Calculated properties

crystal & case & theory & remark & result \\
\hline
bare β-Si3N4(0001) & surface N atom (bonded to H and 2 Si; 0.3 Å below the adsorbate-free surface's top heavy atom) beside reacted SiMe2(NMe2)2 (split into C6H17N2Si (on N and Si) and H (on N)), coverage 0.67 per nm² & HSE06 ΔSCF on r²SCAN+rVV10 geometries & its lab check passed, but had no case like this; the surface is metastable, as it has a lower form; other products may be lower & core-level N 1s binding energy (from the vacuum level of the adsorbate-free surface, calibrated to one measured line) 403.61 eV; core-level N 1s binding-energy shift (relative to the substrate's own line) 0.95 eV \\
clean c-TaN(100) with a distorted structure & surface N atom (bonded to 2 Ta, and to Si of the adsorbate; 1.2 Å above the adsorbate-free surface's top heavy atom) beside reacted SiCl2 (split into ClSi (on N and Ta) and Cl (on Ta)), adsorbed at a surface density of 0.65 × 10¹⁴ per cm² & RPBE ΔSCF on r²SCAN+rVV10 geometries & its lab check passed, but had no case like this; the thin slab distorts; the surface is metastable, as it has a lower form; includes a rearrangement of the slab; the slab is probably too thin, so it may be 0.4 eV off; other products may be lower & core-level N 1s binding energy (from the Fermi level, calibrated to one measured line) 396.22 eV; core-level N 1s binding-energy shift (relative to the substrate's own line) -2.23 eV \\
bare monoclinic-phase HfO2 (-111) substrate & N atom (bonded to 2 C and Zr, and to Hf of the surface; one of 2 alike) of intact adsorbed Zr(NMe2)4, adsorbed at a surface density of 0.76 × 10¹⁴ per cm² & PBEsol ΔSCF on r²SCAN+rVV10 geometries & its lab check passed, but had no case like this & core-level N 1s binding energy (from the vacuum level of the adsorbate-free surface, calibrated to one measured line) 402.99 eV \\
La2O3(0001) (hexagonal, hydroxylated, 10.0 OH/nm²) & N atom (in C12H29N3Ta; bonded to C and Ta; accepting an H bond from O) of the adsorbed product of the step O-H* + Ta(NtBu)(NEt2)3 → O-Ta(NtBu)(NEt2)2* + HNEt2, adsorbed at a surface density of 0.83 × 10¹⁴ per cm² & HSE06 ΔSCF on r²SCAN+rVV10 geometries & its lab check passed, but had no case like this; one of several forms of this termination; the surface is metastable, as it has a lower form; the product may have lower forms; a little less sure, as it converged slowly & core-level N 1s binding energy (from the vacuum level of the adsorbate-free surface, calibrated to one measured line) 399.74 eV \\
bare TiN(100) & surface N atom (bonded to 5 Ti, and to Si of the adsorbate; 0.4 Å above the adsorbate-free surface's top heavy atom) beside intact adsorbed SiBr4, coverage 0.86 per nm² & r²SCAN ΔSCF on r²SCAN+rVV10 geometries & its lab check passed, but had no case like this; partly dissociated, with a bond stretched by over 18%; at best metastable, as a reacted form is lower & core-level N 1s binding energy (from the Fermi level, calibrated to one measured line) 397.37 eV; core-level N 1s binding-energy shift (relative to the substrate's own line) 0.15 eV; initial-state part of the N 1s shift (relative to the substrate's own line) 0.17 eV; final-state (screening) part of the N 1s shift (relative to the substrate's own line) -0.02 eV \\
a-Ta2O5 functionalized with OH at 4.7 groups/nm² & N atom (in C4H13N2OTi; bonded to 2 C and Ti) of the adsorbed product of the step O-Ti(NMe2)3* + H2O → O-Ti(NMe2)2(OH)* + HNMe2 (earlier: Ti(NMe2)4 binds at O-H and loses NMe2 as HNMe2), adsorbed at a surface density of 0.79 × 10¹⁴ per cm² & HSE06 ΔSCF on r²SCAN+rVV10 geometries & its lab check passed, but had no case like this; one small patch, and a learned potential made the glass; the surface is metastable, as it has a lower form; the product may have lower forms & core-level N 1s binding energy (from the vacuum level of the adsorbate-free surface, calibrated to one measured line) 402.92 eV \\
pristine GaN (10-10) facet & N atom (in H7NSi3; bonded to 3 Si) of reacted trisilylamine (split into H7NSi3 (on N) and 2 × H (on Ga)), adsorbed at a surface density of 1.01 × 10¹⁴ per cm² & r²SCAN ΔSCF on r²SCAN+rVV10 geometries & its lab check passed, but had no case like this; other products may be lower & core-level N 1s binding energy (from the vacuum level of the adsorbate-free surface, calibrated to one measured line) 403.18 eV; core-level N 1s binding-energy shift (relative to the substrate's own line) 1.39 eV; initial-state part of the N 1s shift (relative to the substrate's own line) 0.37 eV; final-state (screening) part of the N 1s shift (relative to the substrate's own line) 1.02 eV \\
bare Ru(0001) surface & N atom (bonded to C and W, and to 2 Ru of the surface) of intact adsorbed W(NtBu)2(NMe2)2, adsorbed at a surface density of 0.63 × 10¹⁴ per cm² & r²SCAN ΔSCF on r²SCAN+rVV10 geometries & its lab check passed, but had no case like this; partly dissociated, with a bond stretched by over 18%; at best metastable, as a reacted form is lower & core-level N 1s binding energy (from the Fermi level, calibrated to one measured line) 397.06 eV \\
bare Rh(111) & N atom (in NH; bonded to H, and to 3 Rh of the surface) of the adsorbed product of the step NH2* → NH* + H* (earlier: NH2 is adsorbed alone), coverage 1.01 per nm² & r²SCAN ΔSCF on r²SCAN+rVV10 geometries & the product may have lower forms & core-level N 1s binding energy (from the Fermi level, calibrated to one measured line) 397.58 eV \\
bare Pt(111) & N atom (in FN; bonded to F, and to Pt of the surface) of reacted NF3 (split into FN (on Pt) and 2 × F (on Pt)), coverage 0.94 per nm² & PBEsol ΔSCF on r²SCAN+rVV10 geometries & its lab check passed, but had no case like this; other products may be lower & core-level N 1s binding energy (from the Fermi level, calibrated to one measured line) 398.50 eV \\
hydroxylated monoclinic ZrO2(001), with 7.5 bridging OH per nm² & N atom (in C6H18N3Zr; bonded to 2 C and Zr, and to Zr of the surface) of the adsorbed product of the step O-H* + Zr(NMe2)4 → O-Zr(NMe2)3* + HNMe2, coverage 0.93 per nm² & PBEsol ΔSCF on r²SCAN+rVV10 geometries & its lab check passed, but had no case like this; the product may have lower forms & core-level N 1s binding energy (from the vacuum level of the adsorbate-free surface, calibrated to one measured line) 402.95 eV \\
(2×1)-reconstructed Si(100) surface with one Si–OH and one Si–H per dimer, all Si–OH on the same side of the row & N atom (bonded to 2 C and Al; one of 2 alike) of intact adsorbed Al(NMe2)3, adsorbed at a surface density of 0.85 × 10¹⁴ per cm² & HSE06 ΔSCF on r²SCAN+rVV10 geometries & its lab check passed, but had no case like this; the surface is metastable, as it has a lower form; at best metastable, as a reacted form is lower & core-level N 1s binding energy (from the vacuum level of the adsorbate-free surface, calibrated to one measured line) 401.69 eV \\
dried amorphous SiO2, with strained, exposed Si and 1.4 free OH per nm² & N atom (bonded to 2 C and Si) of intact adsorbed SiH2(NEt2)2, coverage 0.69 per nm² & r²SCAN ΔSCF on r²SCAN+rVV10 geometries & its lab check passed, but had no case like this; one small patch, and a learned potential made the glass; the surface is metastable, as it has a lower form; at best metastable, as a reacted form is lower & core-level N 1s binding energy (from the vacuum level of the adsorbate-free surface, calibrated to one measured line) 404.65 eV \\
AlN(0001) with 75% OH and 25% H2O on the top-layer Al sites & N atom (in C8H26HfN4; bonded to 2 C and Hf; one of 2 alike) of reacted Hf(NMe2)4 (turned into C8H26HfN4 (with H2 from the slab, on O)), adsorbed at a surface density of 1.00 × 10¹⁴ per cm² & PBEsol ΔSCF on r²SCAN+rVV10 geometries & its lab check passed, but had no case like this; the slab has an unscreened polarization field; the surface is metastable, as it has a lower form; the slab's own field lowers the top's lines by roughly 0.55 eV against the substrate's; other products may be lower & core-level N 1s binding energy (from the vacuum level of the adsorbate-free surface, calibrated to one measured line) 403.75 eV; core-level N 1s binding-energy shift (relative to the substrate's own line) 1.84 eV \\
bare W(110) & N atom (in C2H6N; bonded to 2 C, and to 2 W of the surface) of the adsorbed product of the step Ta(NMe2)5 → Ta(NMe2)4* + NMe2*, coverage 0.88 per nm² & PBEsol ΔSCF on r²SCAN+rVV10 geometries & its lab check passed, but had no case like this; the product may have lower forms & core-level N 1s binding energy (from the Fermi level, calibrated to one measured line) 398.96 eV \\
Al2O3 (amorphous, bare surface) & N atom (bonded to 3 H, and to Al of the surface) of intact adsorbed NH3, adsorbed at a surface density of 0.90 × 10¹⁴ per cm² & PBEsol ΔSCF on r²SCAN+rVV10 geometries & one small patch, and a learned potential made the glass & core-level N 1s binding energy (from the vacuum level of the adsorbate-free surface, calibrated to one measured line) 407.59 eV \\
bare Mo(110) surface & N atom (bonded to 2 C and Zr) of intact adsorbed Zr(NEtMe)4, adsorbed at a surface density of 0.65 × 10¹⁴ per cm² & RPBE ΔSCF on r²SCAN+rVV10 geometries & its lab check passed, but had no case like this; the hole is probably overscreened in this small cell; a charge-transfer final state, so the main line may lie higher & core-level N 1s binding energy (from the Fermi level, calibrated to one measured line) 398.02 eV \\
bare Cu(111) surface & N atom (bonded to 2 C and Si) of intact adsorbed SiMe(NMe2)3, adsorbed at a surface density of 1.14 × 10¹⁴ per cm² & PBEsol ΔSCF on r²SCAN+rVV10 geometries & its lab check passed, but had no case like this; the hole is probably overscreened in this small cell; a charge-transfer final state, so the main line may lie higher & core-level N 1s binding energy (from the Fermi level, calibrated to one measured line) 399.91 eV \\
bare InP(110) & N atom (bonded to H and 2 Si, and to In of the surface) of intact adsorbed SiMe3(NHSiMe3), coverage 0.68 per nm² & PBEsol ΔSCF on r²SCAN+rVV10 geometries & its lab check passed, but had no case like this & core-level N 1s binding energy (from the vacuum level of the adsorbate-free surface, calibrated to one measured line) 403.50 eV \\
a-HfO2/a-InGaZn4O7 stack & added N atom (bonded to 1 Ga at 1.83 Å and 3 Zn at 1.99 to 2.05 Å; 1.9 Å into the amorphous InGaZn4O7 from the interface) at an O vacancy with 2 N in place of 2 O beside it (charge +6; 1.3 Å into the amorphous InGaZn4O7 from the interface) in a stack & r²SCAN ΔSCF on HSE06 geometries & atoms' shifts narrowly missed their lab check; one small model of the interface; includes a wider rearrangement of the stack; an unsure alignment; atoms move off their sites; the defect has rebonded away from its first site & core-level N 1s binding energy (from the valence band maximum of amorphous InGaZn4O7, calibrated to one measured line) 395.67 eV \\
(001)-oriented anatase TiO2 after surface hydroxylation (4.7 × 10¹⁴ terminal OH groups/cm²) & N atom (in C8H25N4Ti; bonded to 2 C and Ti; accepting an H bond from O; one of 3 alike) of reacted Ti(NMe2)4 (turned into C8H25N4Ti (with H from the slab, on O)), adsorbed at a surface density of 0.78 × 10¹⁴ per cm² & PBEsol ΔSCF on r²SCAN+rVV10 geometries & its lab check passed, but had no case like this; the real surface's full reconstruction is left out; other products may be lower & core-level N 1s binding energy (from the vacuum level of the adsorbate-free surface, calibrated to one measured line) 403.64 eV \\